Ag2Au5Fe (#139)
functional: r²SCAN+rVV10
volume: 16.6 Å³ per atom

CaN2Zr (#129)
functional: PET-OMat-S (machine-learned potential)
volume: 16.3 Å³ per atom